Simulation summary

| formula | space group | system | measured | method | remark | result |
|---|---|---|---|---|---|---|
| InGaScAlO$_{6}$ | Cm, no. 8 | - | - | MACE-MPA-0 (machine-learned potential) | - | volume 12 Å³ per atom |
| 2H-SiGe | - | - | - | GFN1-xTB (tight binding) | - | volume 23 Å³ per atom |
| WSiC$_{2}$ | R3m, no. 160 | Si-site Al, on 1 of 7 sublattice sites | - | MACE-MPA-0 (machine-learned potential) | - | substitution energy 0.4 eV |
| HfTi$_{2}$Nb$_{2}$C$_{2}$N$_{3}$ | Imm2, no. 44 | - | - | PET-OMat-S (machine-learned potential) | - | transverse speed of sound in a polycrystal 4.312 km/s; elastic Debye temperature 644.1 K |
| Ga$_{3}$Al$_{2}$As$_{3}$Sb$_{2}$ | R3m, no. 160 | (11-20) slab, slab thickness = 8.3 Å | - | PBE+D3(BJ) | - | ionization potential 4.8 eV |
| InGa3Te2Se2 | P3m1 | neutral Se vacancy (site 2 of 2), 32-atom cell, from the pure elements | - | MACE-MPA-0+D3(BJ) (machine-learned potential) | doubtful: the cell, or its vacuum, may be too small for this result | defect formation energy 3.0 eV |
| EuMg2Bi2 | P-3m1 | (0001) surface, 15.3 Å film | - | PET-OMat-S (machine-learned potential) | - | surface energy 0.4 J/m² |
| cesium tantalum chloride (Cs$_{2}$TaCl$_{6}$) | Fm-3m, no. 225 | (111) slab, slab thickness = 12.3 Å | - | PBE | - | surface energy 0.1 J/m² |
| CrPI | R3m, no. 160 | - | - | PBE | - | computed band gap 0.0 eV |
| hafnium titanium vanadium oxide (Hf$_{2}$TiVO$_{8}$) | P2/m, no. 10 | - | - | LDA | - | largest spin moment on one atom 0.976 μB |
| BiLaO3 | R3c | - | - | PBE | - | energy of formation -2.3 eV per atom |
| niobium nitride (NbN) | I4$_{1}$md, no. 109 | (110) slab, slab thickness = 17.5 Å | - | HSE06@PBE | - | ionization potential 3.0 eV |
| gallium phosphide (GaP) | R-3m, no. 166 | (0001) slab, slab thickness = 12.9 Å | GaP (F-43m): work function = 4.7 eV | LDA | - | work function 4.7 eV |
| barium europium oxide (BaEuO$_{2}$) | P4/mmm, no. 123 | - | - | PBE+D4+U | - | net moment 1.8 μB per atom |
| Ba$_{2}$OI$_{2}$ | Ibam, no. 72 | I-site Se, 25% Se substitution | - | PBE | - | net spin moment of the cell 1 μB; largest spin moment on one atom 0.418 μB |
| K$_{2}$ReI$_{4}$Cl$_{2}$ | I4/mmm, no. 139 | - | - | RPBE | doubtful | hole mass (harmonic mean over directions) 1.809 m_e |